Simulation summary

## gaseous SnMe3(OPh), name: trimethyl(phenoxo)tin
binary-encounter-Bethe (BEB) theory on Hartree-Fock orbitals with an ωB97M-V threshold results
remark: this method missed its lab check
maximum total ionisation cross section by electron impact: 26.2 Å²

## cubic scandium trialuminide [Pm-3m, No. 221], Si_Sc at the (111) CTB, a mirror twin, relative to its site in the bulk
RPBE on rescaled r2SCAN geometries (VASP) results
remark: not checked against measurements; the reference site may not be converged
site energy at 0.0 Å from the fault center with 12 Al neighbors: -0.127 eV
site energy at 2.3 Å from the fault center with 12 Al neighbors: -0.152 eV

## orthorhombic iridium monosilicide [Pnma, No. 62], Bi diffusion via vacancies, on Si's site, paired with a vacancy of Si, axes b < a < c
optB86b-vdW on r2SCAN geometries results
remark: not checked against measurements
solute–vacancy binding enthalpy at 0 K (positive when the pair is bound): 0.66 eV

## LaAlO3 glass, one H2 molecule
rev-vdW-DF2 on r2SCAN+rVV10 geometries results
remark: not checked against measurements; a learned potential made the glass; for the intact gas, which may also react with the glass; in some cells the gas reacts beyond the saddle, or a lower site may be missing, or a lower path may be missing, or a structure isn't fully relaxed
median of ETS − E_min for diffusion over 5 cells (TS: highest point of the easiest path through the glass, min: lowest-energy site): 1.26 eV